Computed values

At the HSE06//r2SCAN+rVV10 level, diamond(100)-(2×1), with one H on each dimer atom, after adsorbing 1.0 O per nm² (1.01 nm² cell) (remark: a rebuilt layer, which a real surface needn't reach; r2SCAN+rVV10 missed its lab check on level shifts) shows a vacuum level offset between the modified and unmodified surfaces (modified minus unmodified), referenced to the bulk-like region of the slab of 0.27 eV. According to ωB97M-V/SMD//B3LYP-D4, the Si(GeH3)2(OH)-GeH3 + HF2⁻ + NH4⁺ reaction (aqueous, Si-Ge cleavage, SiGe cluster model) (3 further explicit waters, etchant at 1 mol/L, its parts already together, associative path) (remark: this method missed its lab check; ωB97M-V's barriers for Ge and SiGe are far above those from measured etch rates) has a gas-phase electronic term ΔE‡_gas of the Gibbs energy of activation at 25 °C of -12.8 kJ/mol, a continuum solvation component of the Gibbs free energy barrier at 25 °C of 4.7 kJ/mol, a ZPE contribution to ΔG‡ at 25 °C of 10.0 kJ/mol, a ΔH‡_thermal (25 °C, excl. ZPE) of -2.4 kJ/mol and a −TΔS contribution to ΔG‡ at 25 °C of 60.1 kJ/mol. According to r2SCAN+rVV10, a tantalum adatom on niobium (110) has a distance to the closest Nb atom at the energetically most favorable site of 2.53 Å, an adatom z coordinate at its ground-state site, with the clean surface's topmost atom at z = 0 of 1.76 Å, a net Bader charge at the lowest-energy adsorption site of -0.24 e and an abs(μ_spin) on the adatom (Hirshfeld, lowest site) of 0.73 Bohr magnetons. At the r2SCAN+rVV10 level, 4H-SiC(11-20) with 11.2 HF nm⁻² adsorbed on the initially clean surface (1.07 nm² cell) (remark: a rebuilt layer, which a real surface needn't reach) shows a broken back-bond count per simulation cell of 4. According to HSE06 on r2SCAN+rVV10 geometries, (Ta, N) co-substituted perovskite SrZrO3 (1 Ta on Zr sites and 1 N on O sites per 8 formula units) (lowest arrangement found, stress-free, space group P1) (remark: not checked against measurements) has a calculated band gap of 4.32 eV. According to rev-vdW-DF2, the band of the W-O stretch of O bonded to Mo and W (mixed with the Mo-O stretch of O bonded to Mo and W; one mode per cell) at the reacting site after the step MoO2Cl2 → MoO2Cl* + Cl* on clean W(110) surface (1.1 nm² cell) (remark: such values missed their lab check in r2SCAN+rVV10; the product may have lower forms) has a harmonic wavenumber of 465 cm⁻¹. At the LAK on r2SCAN geometries level, a Zn atom (bonded to 5 O; 3.06 Å from the defect) at interstitial H (charge -1; as H on metal; nearest metals Ga at 1.6 Å, Ga at 1.9 Å, Zn at 3.1 Å, In at 3.1 Å and Ga at 3.4 Å) in amorphous In-Ga-Zn oxide (In:Ga:Zn = 2:1:2) (remark: such values missed their lab check; a learned potential made the glass; usually not the lowest form at this charge; includes a lasting rearrangement of the glass) shows a ⁶⁷Zn quadrupole coupling C_Q (eQV_zz/h) of -28.3 MHz. According to rev-vdW-DF2, a single Cu adatom on bare C54-TiSi2(001) (remark: the same calculation in r2SCAN+rVV10 missed its lab check on metal adatoms; the adatom is only metastable, as it can enter the surface; the adatom is metastable, as it's lower once it enters or rearranges the surface; the thin slab distorts; the surface is metastable, as it has a lower form) has an E_ads (vs. isolated atom, negative = bound) of -3.566 eV. According to G0W0@ωB97X-D3(BJ)//ωB97X-D3(BJ), gaseous Ta(NtBu)(OH) (name: (tert-butylimido)(hydroxo)tantalum) (remark: not checked against measurements; spin-contaminated) has a binding energy of occupied level 13 counted down from the HOMO, degenerate levels counted once of 22.3 eV, a binding energy of occupied level 14 counted down from the HOMO, degenerate levels counted once of 22.7 eV, a binding energy of occupied level 15 counted down from the HOMO, degenerate levels counted once of 26.5 eV and a binding energy of occupied level 16 counted down from the HOMO, degenerate levels counted once of 30.7 eV. According to rev-vdW-DF2 with HSE06 band edges, a Cl(S) center in zinc-blende ZnS (F-43m) (with the pure elements as reservoirs) (remark: not checked against measurements) has a defect formation enthalpy with the Fermi energy at midgap of 0.10 eV and a defect charge state q (E_F at midgap) of 1 e. According to DD-PBE0 on HSE06 geometries, Mn on Ga's site next to a vacancy of N in wurtzite GaN (P63mc) (charge 0, spin 5/2, about Cs symmetry, nucleus: Ga with 4 N at 1.92 to 1.96 Å, 3.18 Å from the atom with the most spin, mean of 2 alike) has a nuclear quadrupole coupling constant (NQCC) of gallium-69 of -6.85 MHz and an integrated spin magnetization in the atom's Voronoi volume of 0.007 electrons. According to HISS, H(i)-Ca(Al) in wurtzite aluminum nitride (P6_3mc) (net spin 0 μB at charge 0 and 1 μB at charge -1, in a metastable form at charge -1) (remark: one charge is never the lowest (negative U); one vibration describes it poorly; from an extrapolated curve; such values missed their lab check) has a Huang–Rhys factor for lattice relaxation after the charge-state change 0 → -1, evaluated in charge state -1 of 25. At the transition-state theory on rev-vdW-DF2//r2SCAN+rVV10 level, the reaction Sn-O-H* + AlMe3 → Sn-O-AlMe2* + CH4 (next cycle's ligand exchange; following O-H* + SnCl4 → O-SnCl3* + HCl and then O-SnCl3* + H2O → O-SnCl2(OH)* + HCl and then O-SnCl2(OH)* + H2O → O-SnCl(OH)2* + HCl and then O-SnCl(OH)2* + H2O → O-Sn(OH)3* + HCl; the grafted Sn is bonded to one O and one OH of the surface) on α-cristobalite SiO2(101) with 4.9 single silanols per nm² (1.63 nm² cell) (remark: r2SCAN+rVV10 missed its lab check on barriers; the starting surface has a lower form) shows a log10(k/s⁻¹) from the adsorbed state at 100 °C of 7.4, a log10(k/s⁻¹) from the adsorbed state at 200 °C of 8.4, a log10(k/s⁻¹) from the adsorbed state at 300 °C of 9.1 and a log10(k/s⁻¹) from the adsorbed state at 400 °C of 9.6. At the PBE0-D3(BJ) on r2SCAN+rVV10 geometries level, the reaction Si-C + HBr → Si-Br + H-C of one molecule with one Si-C bond in a-SiOC (9 at.% C, H-free, Si42C10O64 supercell) (at one 1.89 Å bond picked as typical, with the attacked Si bonded to 3 O and 1 C, and the leaving C to 4 Si at angles of 107°, 114° and 117° to the bond) (remark: the glass is a bond-switching model; the molecule splits at another bond first) shows a calculated band gap E_g of the simulation cell (Γ point, product) of 6.36 eV. At the HSE06 level, a near-interface V_O–H defect in the o-Hf0.5Zr0.5O2(100)/a-Al2O3 stack (0.7 Å into the amorphous Al2O3 from interface 1) (remark: one site in one model; the passivant doesn't stay bonded at the defect; this method missed its lab check) shows a Fermi contact coupling of 177Hf at the atom carrying the most spin, charge state +2 of 141.9 MHz. At the r2SCAN level, polar orthorhombic (Pca21) HfO2 with Mg on 3.12% of the cation sites and Nb on 6.25% of the cation sites (stress-free, one quasi-random Hf29Nb2MgO64 cell, single domain, axis 1 the long one and 3 along the polarization as counted from fluorite) (remark: not checked against measurements) shows a piezoelectric coefficient e33 of -1.32 C m⁻², a piezoelectric coefficient e31 of -2.13 C m⁻², a piezoelectric coefficient e32 of -1.55 C m⁻², a piezoelectric coefficient e15 of -0.34 C m⁻² and a piezoelectric coefficient e24 of 0.65 C m⁻².